PdSe₅ (#12)
functional: r²SCAN
remark: doubtful: it relaxed to a cell whose proportions differ from the given one's by over 8%
calculated smallest direct gap: 0.774 eV

Ag₂CdSnTe₄ (#121), ε = +2% along [001], all other strain components zero
functional: M11
calculated smallest direct gap: 4.480 eV
median energy of the optical transitions: 8.446 eV

RbLaS₂ (#166)
functional: evGW@r2SCAN
calculated smallest direct gap: 4.883 eV

BaHfAs2O8 (P-3m1), on the lattice of BaHfP2O8
functional: DD-RSH-CAM
calculated smallest direct gap: 8.383 eV
median energy of the optical transitions: 14.43 eV

La2Y2O4I3Br (I4mm)
functional: HSE06+D3
calculated smallest direct gap: 4.762 eV

BaCu₂O₂ (#141), uniaxial strain ε = -1% along [100]
functional: optB88-vdW
calculated smallest direct gap: 1.345 eV

BeMg2SeTe2 (Imm2), +2.4% biaxial strain in the (010) plane
functional: LDA
calculated smallest direct gap: 1.739 eV

InAlS₃ (#161), under biaxial strain of -1% in the (0001) plane
functional: PBEsol
calculated smallest direct gap: 1.793 eV